Simulation summary

Formula  Functional  Remark  log10 k_des (s⁻¹) at 200 °C  log10 k_des (s⁻¹) at 300 °C  log10 k_des (s⁻¹) at 400 °C
HCl on Mo(321)  detailed balance with unit sticking on r2SCAN+rVV10//rev-vdW-DF2  the same calculation in rev-vdW-DF2 missed its lab check on binding energies; some starts fell apart, so it may be short-lived  9.4  10.2  10.8